DFT results

We ran DFT-r2SCAN on chalcopyrite BeSiAs₂ and found that its highest zone-centre vibration of the computed cell is 555.1 cm⁻¹.